DFT results

Task: estimate the PET-OMat-S (machine-learned potential) result for Cr₂Hf₂C₃ (#12).
Answer: bulk modulus B_0 227 GPa

Q: What does DFT-r2SCAN give for A15 W₃Si?
A: The bulk modulus B_0 is 298 GPa.

Q: What does MACE-MPA-0 (machine-learned potential) give for SrNiAs₂ (#63)?
A: The bulk modulus B_0 is 71 GPa.

Q: What does PET-MAD-S 1.6 (machine-learned potential) give for ScSn₂Ge (#63)?
A: The bulk modulus B_0 is 61 GPa.